Computed values

Mo3S7TaTe in P3m1, neutral Mo monovacancy (site 3 of 3), pure-element reservoirs, 36-atom supercell | rVV10 | defect formation enthalpy ΔH_f: 5.9 eV
Mg4La3Sc in P4/mmm, neutral La vacancy (next to 6 La and 8 Mg), 32-atom cell, from the pure elements | hybrid DFT (HSE06) (remark: doubtful: it includes the strain energy of another functional's geometry) | defect formation enthalpy ΔH_f: 1.8 eV
SeSi3Te3Y8 in R-3m, neutral Te monovacancy, pure-element reservoirs, 30-atom supercell | DFT (LDA) (remark: doubtful: it includes the strain energy of another functional's geometry) | defect formation enthalpy ΔH_f: 4.4 eV
Au3BaSi in I4mm, neutral Au monovacancy (9-fold site), pure-element reservoirs, 25-atom supercell | DFT (r2SCAN) | defect formation enthalpy ΔH_f: 0.7 eV
AuMg7 in Fm-3m, neutral interstitial O, gold-rich, 64 atoms/cell | DFT-PBEsol (remark: doubtful) | defect formation enthalpy ΔH_f: -4.7 eV
GaAl6PAs6 in R3m, neutral P-on-Al antisite (site 5 of 6), 42-atom cell, from the pure elements | OFR2 (remark: doubtful: it includes the strain energy of another functional's geometry) | defect formation enthalpy ΔH_f: 2.9 eV
AgAuS2 in P21/c, neutral Ag monovacancy, pure-element reservoirs, 32-atom supercell | MACE-MPA-0+D3(BJ) (machine-learned potential) | defect formation enthalpy ΔH_f: 0.9 eV
Ru2TaTi in Cmmm, neutral Ta monovacancy (next to 8 Ru, 4 Ta and 2 Ti), pure-element reservoirs, 24-atom supercell | AM05 (remark: doubtful: it includes the strain energy of another functional's geometry) | defect formation enthalpy ΔH_f: 1.8 eV
In3Se2S2 in R3m, neutral S vacancy (site 1 of 2), 28-atom cell, from the pure elements | DFT (r2SCAN) | defect formation enthalpy ΔH_f: 1.4 eV
As4Ga3In3P2 in P1, neutral As monovacancy (site 3 of 4), pure-element reservoirs, 24-atom supercell | r2SCAN+D4+SOC (remark: doubtful: it includes the strain energy of another functional's geometry) | defect formation enthalpy ΔH_f: 2.5 eV
MgPd2Zr in P4/mmm, neutral Pd monovacancy, pure-element reservoirs, 32-atom supercell | r2SCAN+D3(BJ)-ATM+SOC (remark: doubtful: it includes the strain energy of another functional's geometry) | defect formation enthalpy ΔH_f: 2.0 eV
Ca2LaCu4Si4 in Immm, neutral Cu vacancy (3-fold site), 33-atom cell, from the pure elements | hybrid DFT (HSE06) (remark: doubtful: it includes the strain energy of another functional's geometry) | defect formation enthalpy ΔH_f: 1.3 eV
Nb14RhTa in P4/mmm, neutral Ta on the Nb site (site 4 of 5), pure-element reservoirs, 32-atom supercell | r2SCAN+SOC (remark: doubtful: it includes the strain energy of another functional's geometry) | defect formation enthalpy ΔH_f: 0.1 eV
Cd3Hg3S4Se2 in P3m1, neutral Se monovacancy (next to 4 Hg), pure-element reservoirs, 36-atom supercell | DFT (LDA) (remark: doubtful: it includes the strain energy of another functional's geometry) | defect formation enthalpy ΔH_f: 3.6 eV
AgAl3Ta2 in P63/mmc, neutral Al on the Ag site, pure-element reservoirs, 36-atom supercell | DFT-PBEsol | defect formation enthalpy ΔH_f: 0.0 eV
CaPtAuAl2 in P4/nmm, neutral Ca-on-Au antisite, 30-atom cell, from the pure elements | DFT (r2SCAN) | defect formation enthalpy ΔH_f: 1.6 eV